| compound | symmetry | method | theoretical band gap with spin-orbit coupling [eV] |
|---|---|---|---|
| Hf₃Co₂Ni₃ | P6̄2m | DFT (r2SCAN) | 0.00 |